Simulation summary

Crystal & Space group & Theory & Unscreened Drude plasma energy [eV] & Unscreened plasma energy (minimum over polarisation directions) [eV] & ħω of the lowest plasmon [eV] & Percentage of solar radiation absorbed by an opaque slab [%] & Visible transmittance T_vis at a film thickness of 10 nm [%] & Width of the hyperbolic frequency range [eV] \\
\hline
La4SbTe7 & #115 & r2SCAN+rVV10 & 4.68 & 0.15 & 15.14 & 53 & 56 & 1.28 \\
Y4PtAsS2 & #10 & r2SCAN & 2.63 & 2.20 & 12.95 & 59 & 51 & 0.00 \\